First-principles data

r²SCAN run on tetragonal BeCu2SiTe4 (I-42m, no. 121) finished: net spin moment = 0.00 Bohr magnetons per atom
r2SCAN+rVV10 run on rhombohedral scandium bismuth telluride Sc2BiTe (R-3m, no. 166) finished: net spin moment = 0.00 Bohr magnetons per atom
r2SCAN+U run on monoclinic tungsten molybdenum oxide WMoO4 (P21/c, no. 14) finished: net spin moment = 0.67 Bohr magnetons per atom
r²SCAN run on rhombohedral Ga2LiKCs4F12 (R-3m, no. 166) finished: net spin moment = 0.00 Bohr magnetons per atom
r2SCAN+rVV10 run on rhombohedral tantalum molybdenum oxide Ta2Mo2O11 (R-3m, no. 166) finished: net spin moment = 0.00 Bohr magnetons per atom
r2SCAN+rVV10 run on SnNbSe2 (P-6m2) finished: net spin moment = 0.00 Bohr magnetons per atom
r²SCAN run on orthorhombic barium oxide BaO3 (Aea2, no. 41) finished: net spin moment = 0.00 Bohr magnetons per atom
r2SCAN0 run on cubic magnesium mercury telluride Mg3HgTe4 (P-43m, no. 215) finished: net spin moment = 0.00 Bohr magnetons per atom
r²SCAN run on AgCd2AlS4 (Pmn21) finished: net spin moment = 0.00 Bohr magnetons per atom
r²SCAN run on FeCo4Al (P3m1) finished: net spin moment = 1.61 Bohr magnetons per atom
PBE0 run on rhombohedral cesium lead fluoride Cs6PbF8 (R-3, no. 148) finished: net spin moment = 0.00 Bohr magnetons per atom
r2SCAN+rVV10 run on Bi4SnTe7 (P-3m1) finished: net spin moment = 0.00 Bohr magnetons per atom
r2SCAN+rVV10 run on orthorhombic Sc5Si2Te (Cmcm, no. 63) finished: net spin moment = 0.00 Bohr magnetons per atom
r2SCAN+rVV10 run on rhombohedral scandium carbide Sc3C2 (R-3m, no. 166) finished: net spin moment = 0.00 Bohr magnetons per atom
r2SCAN+rVV10 run on AgCdAlTe3 (Cm) finished: net spin moment = 0.00 Bohr magnetons per atom
r²SCAN run on triclinic silver chromium fluoride AgCrF6 (P-1, no. 2) finished: net spin moment = 0.12 Bohr magnetons per atom
r²SCAN run on tetragonal scandium bismuth telluride Sc5Bi4Te (I4/m, no. 87) finished: net spin moment = 0.00 Bohr magnetons per atom
r²SCAN run on monoclinic Fe2Sc2Si2C (C2/m, no. 12) (remark: the magnetic order is undecided) finished: net spin moment = 0.00 Bohr magnetons per atom
r²SCAN run on orthorhombic WTlSbO6 (Ima2, no. 46) finished: net spin moment = 0.00 Bohr magnetons per atom
HSE06 run on CdAl4O7 (C2/c) finished: net spin moment = 0.00 Bohr magnetons per atom
HSE06 run on tetragonal cadmium beryllium sulfide Cd4BeS5 (I-4, no. 82) finished: net spin moment = 0.00 Bohr magnetons per atom
r2SCAN+rVV10 run on monoclinic bismuth tantalum oxide Bi3TaO8 (Pc, no. 7) finished: net spin moment = 0.00 Bohr magnetons per atom
r²SCAN run on cubic Tb-Zr-Pt compound TbZrPt6 (Fm-3m, no. 225) (remark: 4f moments left out) finished: net spin moment = 0.00 Bohr magnetons per atom
r²SCAN run on tetragonal Ti-W compound TiW7 (P4/mmm, no. 123) finished: net spin moment = 0.00 Bohr magnetons per atom